1. Li3Zn (Fm-3m), Sn substituting for Zn, 1 in 8: r²SCAN energy of substitution -1.49 eV
2. FeSe (P4/nmm): DFT-LDA (remark: doubtful: it includes the strain energy of another functional's geometry) enthalpy of formation -0.34 eV per atom [experimental value: formation enthalpy = -75.3 kJ/mol (298 K)]